First-principles data

diamond-cubic Ge (space group Fd-3m), Ta on Ge's site, charge +1, Ta relaxed off the site, like an interstitial beside a vacancy / HSE06 hybrid DFT (remark: from a small supercell, whose images affect the defect strongly) / smallest eigenvalue of the on-site force-constant matrix of Ta 12.0 eV/Å² / on-site force constant of Ta along the intermediate principal axis 14.3 eV/Å² / on-site spring constant k$_{max}$ of tantalum in the direction of greatest stiffness 16.5 eV/Å²